First-principles data

compound; space group; case; method; remark; hole eff. mass (directional harmonic avg.) [m_e]
LiCuSiS₃; P1, No. 1; 1/1 superlattice; LDA; doubtful; 0.703
Mg₂Sn₂SbPAs₂; P1, No. 1; 1/1 superlattice; r2SCAN; -; 0.189
HfFeZn₄; F-43m, No. 216; -; AM05; -; 0.339
ZrTiGe₂O₈; P2/c, No. 13; 2/2 superlattice; PBEsol; -; 1.677
Al₂Te₃; I4₁md, No. 109; -; WC; -; 0.369
MgSiSb2; I-42d; -; HSE06; -; 0.196
Pb3SnSeSTe2; Pm; 2 + 2 superlattice; r2SCAN; doubtful; 0.194
SrInSnH; P3m1, No. 156; -; TASK; -; 0.103